DFT results

- YAl3N4 (Cm), K substitutional on Al, chemically ordered alloy, 2a site, 4 N neighbors, mean bond length 1.95 Å: DFT (r2SCAN) (remark: this charge state isn't settled) distance from the K atom to its nearest neighbour, N (charge -2) 2.47 Å, displacement of the K atom from the lattice site (charge -2) 0.09 Å